Simulation summary

LC-ωPBE-D3(BJ)/SMD//B3LYP-D4 predicts that the Si-H cleavage reaction between the F⁻ anion and silicon in aqueous media (cluster model: SiH2(SiH3)-H) (1 M etchant, 3 more waters treated explicitly, associative channel) (remark: this method missed its lab check) has a reactant-complex free energy at 25 °C, referenced to the free reactants of 31.7 kJ mol⁻¹, a first transition-state free energy referenced to the reactants at infinite separation (silicon–fluorine bond formation, 25 °C) of 66.6 kJ mol⁻¹, a ΔG(INT) vs. separated reactants (adduct, 25 °C) of 64.4 kJ mol⁻¹, a Gibbs free energy ΔG at 25 °C of the second transition state, in which the Si–H bond breaks and hydrogen is transferred, referenced to infinitely separated reactants of 118.6 kJ mol⁻¹ and a Gibbs free energy change from the separated reactants to the product complex at 25 °C of -6.7 kJ mol⁻¹. r2SCAN+rVV10 gives Hf(NMe2)4 adsorbed on Ge(100)-(2×1), with one Cl on each dimer atom (associative (non-dissociative) adsorption at 0.78 nm⁻²) (remark: not checked against measurements; the gap nearly closes, so it's sensitive to the cell and method; at best metastable, as a reacted form is lower in r2SCAN+rVV10) an adsorption energy E_ads (negative = exothermic) of -0.65 eV. r2SCAN predicts that H_i defect in amorphous In-Zn oxide, cation ratio In:Zn = 1:5 (q = 0, d(H–Zn) = 1.81 Å, d(H–In) = 2.05 Å, d_min(H···O) = 2.29 Å) (remark: a learned potential made the glass) has a net Bader charge of H of -0.17 e. detailed balance with unit sticking on RPBE//rev-vdW-DF2 predicts that SiI3OH adsorbed on the Si-terminated Mo3Si(110) surface (remark: the same calculation in rev-vdW-DF2 missed its lab check on binding energies) has a log10 of the desorption rate constant in s⁻¹ at 200 °C of 10.9, a log10 of the desorption rate constant in s⁻¹ at 300 °C of 12.1 and a log10 of the desorption rate constant in s⁻¹ at 400 °C of 12.9. RPBE on r2SCAN geometries gives shear displacement of 1/6[-1-12] across the (111) slip plane in cubic ZrC [Fm-3m] (remark: not checked against measurements; this path leads to another fault) a γ_us (normal and lateral relaxation) of 2545 mJ/m². harmonic transition-state theory on r2SCAN+rVV10//rev-vdW-DF2 predicts that the reaction SiBr3Cl* → SiBr2Cl* + Br* on Si-terminated tetragonal WSi2(112) (remark: the same calculation in rev-vdW-DF2 missed its lab check on barriers) has a log10 k_f(200 °C) in s⁻¹ of 8.0, a log10 k_f(300 °C) in s⁻¹ of 8.8, a log10 k_f(400 °C) in s⁻¹ of 9.3, a log10(k_rev/s⁻¹) at 300 °C, per site at unit coverages of -7.2 and a reactive sticking coefficient at 300 °C (log10) of -3.9. RPBE//r2SCAN+rVV10 gives the clean InP(110) surface after uptake of 1.4 H atoms/nm² (surface unit cell of 1.47 nm²) (remark: r2SCAN+rVV10 missed its lab check on level shifts) a shift of the vacuum level from the unmodified surface, relative to the potential deep in the slab of -0.27 eV. r2SCAN+rVV10 predicts that a ruthenium adatom on molybdenum (211) (remark: the program warned about an electronic state; the slab's magnetism may be an artefact) has an adatom–surface-atom exchange energy of 0.432 eV. r2SCAN + Landauer transport gives the Σ13 (001) twist grain boundary in fcc Rh (remark: this method missed its lab check) a specific resistance of 0.394 fΩ m², a R̄ of 48.4 % and a Landauer conductance per unit cross-sectional area of 1.228 ×10¹⁵ S/m². LDA on r2SCAN+rVV10 geometries gives a metal-ferroelectric-metal stack of (001)-oriented P4mm PbTiO3 and Pt(001) electrodes at zero bias (17 cation planes thick, ending in TiO2, fcc Pt strained to fit the film, abrupt single-domain model, with Nb in place of all the outermost cations at its top interface, polarized away from the top interface) (remark: not checked against measurements; a band edge may be pinned at the Fermi level) a top-interface n-type SBH change from its stoichiometric value of -0.36 eV. r2SCAN gives interstitial H in 4H-SiC [P63mc] (in the lowest form on its migration path) (remark: a rival form or path lies close; not checked against measurements) a defect relaxation volume in charge state +1 at E_F = E_VBM of 2.1 Å3 and a defect relaxation volume in charge state +1 at E_F = E_CBM of 2.5 Å3. HSE06 on r2SCAN geometries predicts that an O atom (bonded to 4 Zn; 2.56 Å from the defect) at an O vacancy holding one H (charge +1; as H on metal; the missing O was bonded to 1 In, 1 Ga and 2 Zn; nearest metals Zn at 1.6 Å, In at 2.0 Å, Ga at 2.5 Å, Zn at 3.1 Å and Zn at 3.3 Å) in amorphous 1:1:2 indium-gallium-zinc oxide (remark: such values missed their lab check; a learned potential made the glass; includes a lasting rearrangement of the glass) has a NQCC C_Q for ¹⁷O of -1.94 MHz. TASK on r2SCAN geometries gives the 3C polytype of SiC (F-43m) with antimony substituting for 3.12% of the carbon at a dopant density of 1.5×10²¹ cm⁻³ (periodically doped with neutral impurities, r2SCAN cell parameters from before doping, excluding SOC) (remark: the same calculation in HSE06 missed its lab check; the Fermi level is uncertain) an E_F − E_V of 1.907 eV. PBEsol ΔSCF on HSE06 geometries gives a Zn atom (bonded to 5 O at 1.98 to 2.30 Å; 2.7 Å from the defect's centre; 0.2 Å into the amorphous InGaZnO4 from the interface) at an O vacancy with added F (charge +1; 2.1 Å into the amorphous SiO2 from the interface) in a stack of a-SiO2 on a-InGaZnO4 (remark: atoms' shifts narrowly missed their lab check; one small model of the interface; includes a wider rearrangement of the stack; atoms move off their sites) a Zn 2p core-level shift (CLS) referenced to the same atom in the defect-free cell of 0.51 eV, an initial-state contribution to the Zn 2p core-level shift relative to the same atom without the defect of 0.44 eV and a final-state term of ΔE_B(Zn 2p) relative to the same atom in the defect-free model of 0.07 eV. transition-state theory on optB88-vdW//r2SCAN+rVV10 predicts that bis(ethylcyclopentadienyl)ruthenium adsorbed on a full inhibitor layer of (dimethylamino)trimethylsilane (bound by SiMe3(NMe2) + H* → SiC3H9* + C2H7N; 3.4 per nm²) on OH- and H-passivated Si(100)-(2×1) with one of each on every dimer and the OH groups lined up on a single side of the row (1.18 nm² surface unit cell) (remark: not checked against measurements; crowded by its periodic images; with estimated vibrations) has an Arrhenius activation energy of molecular desorption at 250 °C of 0.77 eV, a lg(k_des/s⁻¹), molecular desorption, T = 150 °C of 9.0, a lg(k_des/s⁻¹), molecular desorption, T = 250 °C of 10.8 and a lg(k_des/s⁻¹), molecular desorption, T = 350 °C of 12.0. r2SCAN+rVV10 predicts that the Ir(111)/wz-AlN(0001)/Ir(111) heterostructure under short-circuit conditions (t_FE = 8 cation layers, Ir (FCC) strained to match the FE, single domain, abrupt metal/FE interfaces) (remark: the same calculation in HSE06 missed its lab check) has an electron Schottky barrier height with polarization pointing away from the interface of 3.24 eV, an n-type SBH (polarization into the interface) of 3.44 eV, a φ_Bp at the interface where P points from the electrode into the film of 1.69 eV and a depth of the valence-band maximum below the electrode Fermi level (P toward the interface) of 1.50 eV. transition-state theory on optB88-vdW//r2SCAN+rVV10 gives the reaction BuPO3H2 → O2P(OH)Bu* + H* (by O-H scission, opening one of the surface's Si-O bonds; BuPO3H2 = butylphosphonic acid) on amorphous SiO2 surface with an OH density of 4.1 nm⁻² (A = 1.45 nm², P = 10 Pa) (remark: r2SCAN+rVV10 missed its lab check on sticking probabilities; an unconfirmed saddle; one patch of a glass that a learned potential made; the product can fall back, so it assumes a further step that takes 1 s; the slab has a lower form; with estimated vibrations) a log10 of the net rate per site in s⁻¹ at 150 °C, ignoring competing reactions of -3.2, a log10 of the net rate per site in s⁻¹ at 250 °C, ignoring competing reactions of -3.3, a log10 of the net rate per site in s⁻¹ at 350 °C, ignoring competing reactions of -5.4 and a log10 of the net rate per site in s⁻¹ at 450 °C, ignoring competing reactions of -7.0. harmonic transition-state theory on optB88-vdW//rev-vdW-DF2 predicts that the reaction SiBr2CH3* → CH3* + SiBr2* on Si-terminated NbSi2(10-12) (remark: the same calculation in rev-vdW-DF2 missed its lab check on barriers) has a log10 k_f(200 °C) in s⁻¹ of 1.1, a log10 k_f(300 °C) in s⁻¹ of 3.0, a log10 k_f(400 °C) in s⁻¹ of 4.4 and a log10(k_rev/s⁻¹) at 300 °C, per site at unit coverages of 3.9. r2SCAN predicts that an O atom (bonded to 2 Ga and 1 Zn at 1.83 to 2.08 Å) in a-InGaZnO4 at a low density of 5.24 g/cm³ (sample 7, generated by quenching, no defect introduced) (remark: such values missed their lab check; a learned potential made the glass) has a NQCC C_Q for ¹⁷O of 4.70 MHz and an EFG asymmetry parameter η of 0.67. transition-state theory on optB88-vdW//r2SCAN+rVV10 predicts that the reaction O-H* + MoCl5 → O-MoCl4* + HCl at a full inhibitor layer of butylphosphonic acid (bound by BuPO3H2 + OH* → PC4H10O3* + H2O; 5.4 per nm²) on amorphous Al2O3 surface with an OH density of 7.2 nm⁻² (A = 1.11 nm², P = 10 Pa) (remark: not checked against measurements; from a constrained structure, not a true saddle; one patch of a glass that a learned potential made; the final products' energy is unknown; the reference layer relaxed to a lower form; the slab has a lower form; with estimated vibrations) has a log10 of the net rate per site in s⁻¹ at 250 °C, ignoring competing reactions of -90.9, a log10 of the net rate per site in s⁻¹ at 400 °C, ignoring competing reactions of -71.2 and a log10 of the net rate per site in s⁻¹ at 550 °C, ignoring competing reactions of -58.7. ωB97X-D3(BJ) predicts that the ligand-exchange pathway from MoO2Br2 + SiH2Cl2 to MoO2BrCl + SiH2BrCl in the gas phase has a r(Mo–Cl) for the bond formed in the first product of 2.24 angstrom, a Mayer bond order (MBO) of the newly formed Mo–Cl bond in the first product of 1.00, a Hirshfeld charge q(Mo) in the first product of 0.86 e, a Si-Br bond length in the second product (bond formed by the reaction) of 2.20 angstrom, a MBO(Si–Br) for the new bond in the second product of 1.18 and a Hirshfeld charge on Si in the second product of 0.33 e. HISS predicts that a Ge dangling bond (Ge_3≡Ge•) with added H near the Al2O3/Ge(001) interface (0.5 Å inside the Ge from interface 2, where its bottom (001) surface meets Al2O3) (remark: one site in one model; a lower structure may be missing; not checked against measurements) has an energy required to remove the H atom to a free neutral atom at fixed defect charge 0 of 3.10 eV, an E_b vs. free H atom (E_F = E_V of Ge, positive if bound) of 3.10 eV, a binding energy relative to an isolated H atom with the Fermi level at Ge midgap (positive = bound) of 3.00 eV and a BE relative to gas-phase atomic H (E_C − E_F = 0 in Ge, positive = favorable binding) of 2.53 eV. r2SCAN on r2SCAN+rVV10 geometries gives a free-standing (011) film of 8 cation layers cut from polar orthorhombic (Pca21) Hf0.5Zr0.5O2 (polar axis c, Hf and Zr in alternate planes, with 3 H2O taken up on each face per 37 Å² cell) (remark: not checked against measurements) an E_rel of the parent crystal (reference: bulk monoclinic P21/c) of 54.6 meV per cation. r2SCAN+rVV10 predicts that the reaction Ru(tmm)(CO)3 → Ru(tmm)(CO)2* + CO (Ru(tmm)(CO)3 = tricarbonyl(trimethylenemethane)ruthenium) at a full inhibitor layer of pivalic acid (bound by tBuCOOH + NH2* → C5H9O2* + NH3; 3.4 per nm²), less one molecule per cell, on a-Si3N4 with an areal density of 4.3 per nm² for NH2 and 4.3 per nm² for NH (1.16 nm² surface unit cell) (remark: not checked against measurements; its edge-sharing tetrahedra may be unusually reactive; one patch of a glass that a learned potential made; the slab has a lower form) has a reaction energy from the separated reactants to the adsorbed products of 1.12 eV and an E(separated products) − E(separated reactants) of 1.13 eV. r2SCAN-D4//PBE0-D3(BJ) predicts that the gas-phase reaction La(guan)3 → La(guan)2 + guan (guan: N,N'-diisopropyl-2-dimethylamidoguanidinato) (remark: not checked against measurements; the functionals disagree widely) has a BDE_298 of 441.3 kJ mol⁻¹. r2SCAN with HSE06 band edges gives Si on Ti's site in tetragonal PbTiO3 [P4mm] (in the growth that favours it most, with chemical potentials relative to the elements of -6.96 eV for Si and -7.85 eV for Ti) (remark: not checked against measurements) a defect formation energy at the valence band maximum (q = 0) of 1.44 eV and a formation energy (E_F = E_g/2) of 1.44 eV. PBEsol ΔSCF on HSE06 geometries gives an Al atom (bonded to 3 O at 1.75 to 1.79 Å and 1 N at 1.85 Å; bonded to the added N; 3.7 Å into the amorphous Al2O3 from the interface) at an O vacancy with added N (charge -1; 2.6 Å into the amorphous Al2O3 from the interface) in a stack of amorphous Al2O3 on amorphous InGaZnO4 (remark: atoms' shifts narrowly missed their lab check; one small model of the interface; includes a wider rearrangement of the stack; the frozen core made Al's shifts 12% off in test molecules) an Al 2p CLS vs. mean BE inside defect-free a-Al2O3 of -0.68 eV, an initial-state component of the Al 2p binding-energy shift, referenced to the average peak position inside the pristine a-Al2O3 of -0.60 eV and an Al 2p CLS, screening part (ref. mean line inside defect-free a-Al2O3) of -0.08 eV. rev-vdW-DF2 gives the sublimation 1/2 Ga2(C7H13N2)2(Me)4(s) → GaC9H19N2(g) (C7H13N2 has SMILES CC(C)[N-]C1=NCCC1) (molecular crystal, space group P21/c, 2 formula units per primitive cell, hypothetical packing copied from the Al analogue) (remark: this method missed its lab check on differences between like compounds; probably too high, as the crystal has no thermal expansion or disorder) a molar sublimation entropy Δ_subS_m(298 K, 1 bar) of 264 J/(mol K). r2SCAN+rVV10 gives a tetragonal BaTiO3(001) film (space group P4mm) between two short-circuited RuO2-terminated SrRuO3(001) electrodes (17 cation planes thick, ending in BaO, cubic perovskite SrRuO3 strained to fit the film, abrupt single-domain model, with Pb in place of all the outermost cations at its top interface, polarized toward the top interface) (remark: not checked against measurements; sensitive to spin) an electric field in the film perpendicular to the interfaces (positive in the polarisation direction) of -2.3 MV/cm. r2SCAN+rVV10 predicts that a shorted capacitor of wurtzite Al0.67Sc0.33N (0001) on Pt(111) and under Al(111) (8 cation planes thick, ordered alloy with zigzag chains of the rarer cation, fcc Pt and fcc Al strained to fit the film, abrupt single-domain model, polarized away from the top interface, at the interface that the polarization points away from) (remark: not checked against measurements; an electrode reconstructed) has a d(outermost film cations–first electrode plane) of 2.60 angstrom, an intralayer buckling of the electrode's 1st layer of 0.84 angstrom, an areal Bader charge density of the nearer half of the electrode of 6.00 e/nm², a mean N Bader charge (outermost N sites of the film) of -2.28 e and a height of the film's outermost N atom relative to its last cation plane of 0.59 angstrom. RPBE//rev-vdW-DF2 predicts that the reaction cod* → cyclo[CCH2CH2CHCHCH2CH2CH]* + H* on Ir(111) (cod: 1,5-cyclooctadiene) has a transition-state energy relative to the adsorbed reactant of 0.22 eV and an E_TS − E(gas-phase reactant) of 0.27 eV. HSE06 on r2SCAN geometries gives Pb-doped SiGe (F-43m, 6.25% of Ge sites substituted, 1.5×10²¹ cm⁻³) (ordered alloy supercell, periodic charge-neutral doping, pristine r2SCAN lattice constants, SOC not included) (remark: not checked against measurements; other states lie between the host-like edges) a calculated eigenvalue gap between occupied and empty bands of the doped system on the k-mesh used of 0.914 eV.